According to DFT (r2SCAN), Ba2SiSb4 (I-42d) (temperature: 300, carriers: electrons, doping: 19) has a polar phonon's effective energy of 11 meV and a longitudinal modulus, as AMSET was given it of 56 GPa.

At the DFT (r2SCAN) level, OsIrAlSi3 (Aea2) (temperature: 300, carriers: holes, doping: 19) shows a polar phonon's effective energy of 46 meV and a longitudinal modulus, as AMSET was given it of 370 GPa.

According to phonons at Γ and the response to a field (r2SCAN), Bi4 Pb5 Sn2 Te13 (P-1, #2) (temperature: 600, bands: hse06, carriers: electrons, doping: 19) has a polar phonon's effective energy of 13 meV.